Calculated properties

[r2SCAN] PbCu2HgSeS3 (Cm, monoclinic), (100) slab: surface energy = 0.3 J/m²
[r2SCAN+U] Ba7La16Cu4Pt4SnO40 (P1, triclinic): bulk modulus = 116 GPa